HSE06 on r2SCAN geometries run on zirconium oxide (space group #137), tetragonal structure, in shear on (011) along [100], other stresses relaxed (remark: the same calculation in r2SCAN missed its lab check) finished: ideal shear strength (estimated at r2SCAN's peak strain) = 1.06 GPa
HSE06 hybrid DFT run on F-decorated O vacancy near the interface of amorphous HfO2 on amorphous InGaZn4O7, 2.7 Å into the amorphous InGaZn4O7 from interface 1 (remark: one site in one model; not checked against measurements) finished: binding energy (positive if bound) relative to a free F atom (charge +1 before and after) = 5.61 eV
ωB97M-V//r2SCAN+rVV10 run on a-HfO2 (6.7 OH/nm²), reaction O-H* + SiH4 → O-SiH3* + H2, 1.19 nm² cell (remark: not checked against measurements; one patch of a glass that a learned potential made) finished: reaction energy (from the separated reactants to the adsorbed products) = -0.50 eV, reaction energy (from the separated reactants to the separated products) = -0.38 eV, desorption energy of the gaseous product = 0.12 eV
scalar-relativistic r2SCAN run on isolated neutral Al–Ga diatomic system, lowest electronic state found, relative to the separate atoms (remark: not checked against measurements) finished: interaction energy (0.5 Å apart) = 795.2 eV, interaction energy (0.6 Å apart) = 467.7 eV, interaction energy (0.7 Å apart) = 275.8 eV, interaction energy (0.8 Å apart) = 162.1 eV, interaction energy (0.9 Å apart) = 98.59 eV, interaction energy (1 Å apart) = 62.67 eV
HSE06 hybrid DFT run on cubic boron monoarsenide, As_B, in its lowest form at each charge (remark: not checked against measurements) finished: isotropic principal value of the elastic dipole (positive if it expands the crystal) (charge +2, Fermi level at the valence band top) = 15.5 eV
r2SCAN ΔSCF on r2SCAN+rVV10 geometries run on pristine RuAl (110) facet, surface Ru atom (bonded to H, 6 Al and 4 Ru; 0.1 Å above the adsorbate-free surface's top heavy atom) beside reacted EtSH (split into C2H5S (on Ru) and H (on Ru)), coverage 1.00 per nm² (remark: its lab check passed, but had no case like this; its calibration, in a metal, may not carry over; other products may be lower) finished: core-level Ru 3d5/2 binding energy (from the Fermi level, calibrated to one measured line) = 278.62 eV
LAK on r2SCAN geometries run on In-Ga-O in the amorphous phase (In:Ga at. ratio 1:1), In atom (bonded to 6 O; 3.45 Å from the defect) at interstitial H (charge +1; as a hydroxyl; nearest metals In at 2.6 Å, Ga at 2.8 Å, In at 2.8 Å, Ga at 3.0 Å and Ga at 3.0 Å) (remark: such values missed their lab check, which had only other elements; a learned potential made the glass) finished: quadrupole coupling C_Q of ¹¹⁵In = -255 MHz
RPBE//rev-vdW-DF2 run on surface reaction MoH2(ads) + H(ads) → MoH(ads) + H2(ads) on Mo(321) (remark: only an estimate, as no saddle converged) finished: activation barrier from the separately adsorbed reactants = 1.17 eV
r2SCAN+rVV10 run on wz-Ga0.75Sc0.25N with a cation-site Gd concentration of 4.17%, stress-free, one quasi-random Ga34Sc12Gd2N48 cell (remark: the same calculation in HSE06 missed its lab check; 4f levels left out) finished: calculated band gap (counting any defect levels) = 2.77 eV
ωB97X-D3(BJ) run on gaseous TaO2Cl⁺, doublet, cation of: chlorodioxotantalum finished: harmonic wavenumber (mode 1 of 6 in ascending order) = 159 cm-1, harmonic wavenumber (mode 2 of 6 in ascending order) = 195 cm-1, harmonic wavenumber (mode 3 of 6 in ascending order) = 227 cm-1, harmonic wavenumber (mode 4 of 6 in ascending order) = 470 cm-1, harmonic wavenumber (mode 5 of 6 in ascending order) = 611 cm-1, harmonic wavenumber (mode 6 of 6 in ascending order) = 1033 cm-1
rev-vdW-DF2 run on SiF3I adsorption on Ru/Si-terminated CsCl-type RuSi(110) (remark: this method missed its lab check) finished: adsorption energy (negative if bound) = -0.52 eV, formation energy (against HF(g), SiH4(g), HI(g) and H2(g)) = -4.95 eV
transition-state theory on ωB97M-V//PBE0-D3(BJ) run on gas-phase reaction Al(OEt)3 + H2O → Al(OH)(OEt)2 + EtOH (remark: not checked against measurements; the saddle lies below the separated products; the reactants first form a complex; the barrier from the reactants' complex may be much higher) finished: log10 of the rate per molecule in s⁻¹ under 100 Pa of the co-reactant (400 °C) = 6.6
HSE06-D3(BJ)//r2SCAN+rVV10 run on clean vicinal Si(001)-2×1 with rebonded SB steps, reaction PH3(g) → PH2* + H* (dissociative adsorption) at two neighbouring rebonded atoms at a step's foot (bare Si and bare Si), 4.73 nm² cell (remark: r2SCAN+rVV10 missed its lab check on barriers; a structure isn't fully relaxed; other bonds change too; the steps were kept buckled, though a level form with spins is lower in some methods) finished: reverse barrier = 1.38 eV
transition-state theory on RPBE//r2SCAN+rVV10 run on α-cristobalite SiO2(101) with 4.9 Q3 silanols (single Si-OH) per nm², reaction O-Si(nPr)Cl2* + H → O-SiCl2* + C3H8 (ligand's removal by a hydrogen atom; following O-H* + Si(nPr)Cl3 → O-Si(nPr)Cl2* + HCl; the grafted Si is bonded to one O of the surface), 1.63 nm² cell (remark: not checked against measurements) finished: log10 of the rate of crossing the barrier in s⁻¹ (from the gas at 1 Torr, per free site, 100 °C) = -9.0, log10 of the rate of crossing the barrier in s⁻¹ (from the gas at 1 Torr, per free site, 200 °C) = -5.9, log10 of the rate of crossing the barrier in s⁻¹ (from the gas at 1 Torr, per free site, 300 °C) = -3.9, log10 of the rate of crossing the barrier in s⁻¹ (from the gas at 1 Torr, per free site, 400 °C) = -2.5
PBE0-D3(BJ)//ωB97X-D3(BJ) run on the gas-phase ion-pair formation e⁻ + WFCl3 → WFCl2⁺ + Cl⁻ + e⁻ (remark: not checked against measurements; a ground state's spin is unsure) finished: thermochemical threshold energy at 0 K = 8.56 eV
B3LYP-D4/C-PCM run on the second intermediate in the aqueous cleavage of the Si-N bond of Si(NHSiH3)2F-NHSiH3 (a cluster model of silicon nitride) by H2PO4⁻, 3 further explicit waters, etchant at 1 mol/L, associative path; at this point: adduct finished: Si-N distance (bond to the leaving group) = 2.003 Å, Si-O distance (new bond) = 1.687 Å, angle between the new bond and the bond to the leaving group = 87 degrees
r2SCAN meta-GGA run on polar orthorhombic (Pca21) HfO2 with Ba on 3.12% of the cation sites and compensating vacancies on 1.56% of the O sites, (001) film at -2% biaxial strain, one quasi-random Hf31BaO63 cell (remark: not checked against measurements) finished: lattice constant a = 5.164 Å, lattice constant b = 4.932 Å, lattice constant c = 5.153 Å
DFT (PBEsol) run on interstitial H at the coincidence interface of tetragonal MoSi2(110) with bcc Ta(110), one solute atom per 1.06 nm², matched at 3:7 surface cells, rotated by 24.7°, Ta strained by 1.4% and -3.1% (remark: not checked against measurements; an idealized interface, with no sites tried inside the Ta) finished: segregation energy from an interstitial site in bulk MoSi2 (negative if bound) (most stable site) = -1.53 eV
RPBE on r2SCAN geometries run on titanium disilicide (space group #70), ruthenium impurity atoms dissolved, rich limits set by the pure elements or spontaneous vacancies, ignoring other compounds (remark: the same calculation in r2SCAN missed its lab check; this route is in doubt) finished: equilibrium activation energy of diffusion by Ti vacancies, from its most stable site (Ti-rich) = 7.41 eV, equilibrium activation energy of diffusion by Ti vacancies, from its most stable site (Si-rich) = 5.86 eV
HSE06 on r2SCAN geometries run on In-Ga-O in the amorphous phase (In:Ga at. ratio 1:2), Ga atom (bonded to 4 O at 1.80 to 1.87 Å), defect-free, quenched sample 2 (remark: such values missed their lab check; a learned potential made the glass) finished: quadrupole coupling C_Q of ⁷¹Ga = -12.7 MHz
transition-state theory on optB88-vdW//r2SCAN+rVV10 run on bare Ru(0001) slab, reaction HfCp(NMe2)3 → C11H22HfN3* + H* (by C-H scission; HfCp(NMe2)3 = (cyclopentadienyl)tris(dimethylamido)hafnium) at a full inhibitor layer of HCOOH (bound by HCOOH → CHO2* + ½ H2; 7.6 per nm²), 1.57 nm² cell, gas at 10 Pa (remark: not checked against measurements; an unconfirmed saddle; the inhibitors move aside, over an unknown barrier; with estimated vibrations) finished: Arrhenius activation energy of the reaction from the adsorbed state (250 °C) = 1.04 eV, log10 of the rate constant of the reaction from the adsorbed state in s⁻¹ (250 °C) = -1.7, log10 of the reaction probability per collision (250 °C) = -10.3
r2SCAN+rVV10 run on wurtzite AlN with Ca on 16.7% of the cation sites and Ta on 8.33% of the cation sites, stress-free, one quasi-random Al36Ca8Ta4N48 cell finished: longitudinal sound speed along c at open circuit = 8.33 km/s
B2GP-PLYP-D3(BJ)//ωB97X-D3(BJ) run on gas-phase ion-pair formation e⁻ + Zn(OMe) → Zn⁺ + OCH3⁻ + e⁻ (remark: not checked against measurements) finished: thermochemical threshold energy at 0 K = 8.98 eV
r2SCAN meta-GGA run on CsK2 (space group #194), r2SCAN structure finished: ballistic conductance per area (across the (0001) plane) = 0.203 ×10¹⁵ S/m², ballistic conductance per area (across the (10-10) plane) = 0.195 ×10¹⁵ S/m², ballistic conductance per area (across the (11-20) plane) = 0.194 ×10¹⁵ S/m², ballistic conductance per area (across the (10-11) plane) = 0.205 ×10¹⁵ S/m²
rev-vdW-DF2 run on dissociation of adsorbed SiBrCl into SiCl* and Br* on Si-terminated t-MoSi2(112) (tetragonal) (remark: not checked against measurements; the surface itself rearranges) finished: reaction energy (each species adsorbed separately) = -0.29 eV
r2SCAN with spin–orbit coupling run on Zr5Sn3P (space group #193), r2SCAN structure finished: product ρλ of resistivity and mean free path (constant mean free path, along a) = 32.9 ×10⁻¹⁶ Ω m², product ρλ of resistivity and mean free path (constant mean free path, along c) = 17.6 ×10⁻¹⁶ Ω m², product ρλ of resistivity and mean free path (constant mean free path, from the conductivity's mean over directions) = 25.5 ×10⁻¹⁶ Ω m²
scalar-relativistic r2SCAN run on isolated neutral K–Re diatomic system, lowest electronic state found, relative to the separate atoms (remark: not checked against measurements) finished: interaction energy (0.3 Å apart) = 8181.1 eV, interaction energy (0.35 Å apart) = 5469.3 eV, interaction energy (0.4 Å apart) = 3766.4 eV, interaction energy (0.45 Å apart) = 2643.1 eV, interaction energy (0.5 Å apart) = 1898.5 eV, interaction energy (0.6 Å apart) = 1049.9 eV
rev-vdW-DF2 run on rhombohedral trinickel carbide finished: shortest C-Ni distance = 1.878 Å, shortest Ni-Ni distance = 2.593 Å
ωB97M(2)//PBE0-D3(BJ) run on gas-phase reaction In(NHtBu)3 → In(NHtBu)2 + NHtBu (remark: not checked against measurements) finished: bond dissociation enthalpy at 298 K = 282.2 kJ/mol
DFT (PBEsol) run on the L10 TiAl(101) / 7 atomic planes of Ta-terminated rock-salt TaN(111) / L10 TiAl(101) junction, listed from the bottom up, matched at 8:13:8 surface cells, strained by up to 1.2%, each crystal's close-packed rows turned from the last one's by 14° then 14°, the two leads aligned (remark: the same calculation in r2SCAN missed its lab check; an idealized interface) finished: work of adhesion (between the TaN and the upper TiAl) = 4.50 J/m²
r2SCAN on r2SCAN+rVV10 geometries run on Al in place of Hf at the head-to-tail 90° domain wall on (011) in polar orthorhombic (Pca21) HfO2, a twin that exchanges b and c, by the operation (a,c,b), charge -1, defect at (0, 0, 0) of the non-polar parent's cell, one defect per 74 Å² of wall (remark: not checked against measurements; the periodic cell distorts the wall's potential step; the wall slides freely from some places; uncorrected for its images' field, which can attract the wall) finished: binding energy to the wall (positive if they attract) = 0.294 eV
B2GP-PLYP-D3(BJ)//ωB97X-D3(BJ) run on gaseous RuCp, name: (cyclopentadienyl)ruthenium (remark: not checked against measurements; a ground state's spin is unsure) finished: adiabatic electron affinity = 0.39 eV, anion vertical detachment energy = 0.88 eV